Simulation summary

Formula & Symmetry & System & Functional & Remark & Result \\
\hline
Ta$_{2}$TiSi$_{2}$C$_{5}$ & No. 156 & biaxially strained by -1.5% in the (11$\bar{2}$0) plane & DFT (PBEsol) & without LO-TO splitting & highest-frequency Γ mode without LO–TO splitting 781 1/cm \\
ordered In$_{0.6}$Ga$_{0.4}$As$_{0.8}$P$_{0.2}$ & No. 160 & - & r2SCAN meta-GGA & doubtful: the gap is so narrow that the bands may be inverted & electron band mass 0.02 mₑ \\
W$_{3}$NbC$_{4}$ & No. 187 & - & HSE06 hybrid DFT & - & calculated E$_{g}$ 0.0 eV \\
BaMgS$_{2}$O$_{8}$ & No. 148 & - & r2SCAN+D3(BJ)-ATM & - & hole effective mass (harmonic mean over directions) 2.867 mₑ \\
In$_{2}$PtAg & No. 123 & - & LDA (VWN) & - & density of states N(E) averaged over approximately E$_{F}$ ± 0.2 eV 0.292 states/eV per atom \\
HfTi$_{2}$AlC$_{4}$ & No. 47 & - & PET-OMAD-S (machine-learned potential) & - & bulk modulus B$_{0}$ 217 GPa \\
ZrTiPt & No. 107 & - & DFT (PBEsol) & - & intrinsic resistivity at 300 K 26 micro-ohm cm \\
Ba$_{2}$LuPO$_{6}$ & No. 225 & biaxially strained by +0.8% in the (001) plane & r2SCAN meta-GGA & - & lowest optical-branch frequency at the BZ center (negative for an imaginary mode) 136.9 1/cm; average high-frequency dielectric constant 4.160; n$_{avg}$ (long-wavelength limit, mean over directions) 2.039; n$_{e}$ − n$_{o}$ -0.002 \\